Computed values

clean Cu(111) vs. amorphous SiO₂ with 4.1 OH/nm², initial uptake of Hf(NO3)4 after the inhibitor acetylacetone (enol) (100 Pa; a full layer wherever it stays), precursor pressure at the surface 10 Pa | transition-state theory on r²SCAN+rVV10 (no better than guessing on published processes) (remark: this method missed its lab check on sticking probabilities; first steps on ideal surfaces, not a film's selectivity; one patch of a glass that a learned potential made; the slab has a lower form; this approach missed its lab check on selectivity; uptake on Cu(111) may be too high) | log10 of the ratio of the uptake rate on Cu(111) to that on SiO₂ at 250 °C 2.6 | log10 of the ratio of the uptake rate on Cu(111) to that on SiO₂ at 350 °C 3.2